We ran r²SCAN molecular dynamics on the recoil ejection of F from the surface of initially clean Al(100) with 25.1 F atoms added per nm² (outermost surface F, 2-fold coordinated to Al, kicked straight out along the normal, lateral cell area 1.27 nm², 0 K) (remark: this method missed its lab check on differences between elements' cohesive energies; the fragment may still share charge with the slab where its flight was stopped) and found that its threshold recoil energy is 9.48 eV and its ratio of the threshold recoil energy to the frozen-atom removal energy is 1.20.